First-principles data

Cl atom transfer from adsorbed AlHCl2 to the Al-terminated RuAl(100) surface, leaving AlHCl* by harmonic transition-state theory on r2SCAN+rVV10//rev-vdW-DF2 (remark: the same calculation in rev-vdW-DF2 missed its lab check on barriers) => log10 k_fwd (s⁻¹) at 200 °C 3.2, log10 k_fwd (s⁻¹) at 300 °C 4.9, log10 k_fwd (s⁻¹) at 400 °C 6.1, common logarithm of the rate constant of the back reaction in s⁻¹ per site, at 300 °C and unit coverages 10.1, log10 of the reaction probability per incident gas molecule at 300 °C 0.0
reaction AlH(acac)* → Al(acac)* + H* on Cu(111), acac: acetylacetonate by harmonic transition-state theory on rev-vdW-DF2 (remark: this method missed its lab check on barriers) => log10 k_fwd (s⁻¹) at 200 °C 10.9, log10 k_fwd (s⁻¹) at 300 °C 11.3, log10 k_fwd (s⁻¹) at 400 °C 11.6, common logarithm of the rate constant of the back reaction in s⁻¹ per site, at 300 °C and unit coverages 10.9
the reaction Ni(CH2CHCH)* → Ni* + CH2CHCH* on Al/Ni-terminated NiAl(110) precovered with 6.4 Al(CH3) per nm², 0.94 nm² cell by harmonic transition-state theory on r2SCAN+rVV10//rev-vdW-DF2 (remark: the same calculation in rev-vdW-DF2 missed its lab check on clean surfaces' barriers; the layer rearranges into a higher form than its reference, and a lower one may exist; an adsorbed state may be short-lived; the barrier may be far too high, as the path may not begin at the reactant's lowest pose; the saddle has no imaginary mode on a rigid slab; the barrier may be too low, as DFT didn't follow the whole path) => log10 k_fwd (s⁻¹) at 200 °C 1.6, log10 k_fwd (s⁻¹) at 300 °C 3.6, log10 k_fwd (s⁻¹) at 400 °C 4.9, common logarithm of the rate constant of the back reaction in s⁻¹ per site, at 300 °C and unit coverages -0.4
Al–Cl scission step Al(CH3CH(CH2)CH3)Cl(a) → Al(CH3CH(CH2)CH3)(a) + Cl(a) on the γ-TiAl(110) slab with Al termination by harmonic transition-state theory on optB88-vdW//rev-vdW-DF2 (remark: the same calculation in rev-vdW-DF2 missed its lab check on barriers) => log10 k_fwd (s⁻¹) at 200 °C 10.8, log10 k_fwd (s⁻¹) at 300 °C 11.1, log10 k_fwd (s⁻¹) at 400 °C 11.3, common logarithm of the rate constant of the back reaction in s⁻¹ per site, at 300 °C and unit coverages 12.2
*CHCCCH → *CHCCC + *H over Ru(10-15) by harmonic transition-state theory on optB88-vdW//rev-vdW-DF2 (remark: the same calculation in rev-vdW-DF2 missed its lab check on barriers) => log10 k_fwd (s⁻¹) at 200 °C 5.6, log10 k_fwd (s⁻¹) at 300 °C 7.0, log10 k_fwd (s⁻¹) at 400 °C 8.0, common logarithm of the rate constant of the back reaction in s⁻¹ per site, at 300 °C and unit coverages 5.9, log10 of the reaction probability per incident gas molecule at 300 °C 0.0
Br atom transfer from adsorbed AlBr2Cl to the Al-terminated Al3Ti(110) surface, leaving AlBrCl* by harmonic transition-state theory on rev-vdW-DF2 (remark: this method missed its lab check on barriers) => log10 k_fwd (s⁻¹) at 200 °C 11.2, log10 k_fwd (s⁻¹) at 300 °C 11.5, log10 k_fwd (s⁻¹) at 400 °C 11.6, common logarithm of the rate constant of the back reaction in s⁻¹ per site, at 300 °C and unit coverages 11.9, log10 of the reaction probability per incident gas molecule at 300 °C 0.0
CN(ads) → C(ads) + N(ads) on CoAl(110) with Al/Co termination by harmonic transition-state theory on rev-vdW-DF2 (remark: this method missed its lab check on barriers) => log10 k_fwd (s⁻¹) at 200 °C -7.9, log10 k_fwd (s⁻¹) at 300 °C -4.3, log10 k_fwd (s⁻¹) at 400 °C -1.8, common logarithm of the rate constant of the back reaction in s⁻¹ per site, at 300 °C and unit coverages -3.3
dissociation of adsorbed Rh(CO) into adsorbed Rh and adsorbed CO on the mixed Al/Rh-terminated RhAl(110) surface by harmonic transition-state theory on RPBE//rev-vdW-DF2 => log10 k_fwd (s⁻¹) at 200 °C 6.6, log10 k_fwd (s⁻¹) at 300 °C 7.6, log10 k_fwd (s⁻¹) at 400 °C 8.3, common logarithm of the rate constant of the back reaction in s⁻¹ per site, at 300 °C and unit coverages 9.1